1. HfSiO₄ (#141), (B_{Si} + Ti_{Hf}) complex: DFT (r2SCAN) (remark: the host may rearrange around B_Si–Ti_Hf(+1)) binding energy ((B_{Si}–Ti_{Hf})⁺ from B_{Si}⁺ + Ti_{Hf}⁰, positive means attraction) 0.17 eV
2. monoclinic HfO₂ (#14), (N_{O} + S_{O}) complex: DFT (r2SCAN) (remark: N_O–S_O(+5) may not be converged; the host may rearrange around N_O(+3); a level of N_O–S_O may be missing) binding energy ((N_{O}–S_{O})⁵⁺ from N_{O}³⁺ + S_{O}²⁺, positive means attraction) 2.18 eV